First-principles data

HSE06 run on Ge1 Li2 N2 [P-3m1] finished: theoretical Eg (direct) = 4.20 eV, mass density = 4.51 g/cm^3